According to PBE, AuCu3-type ScPd₃ has a lowest zone-centre optic mode frequency (negative when imaginary) of 128.6 1/cm.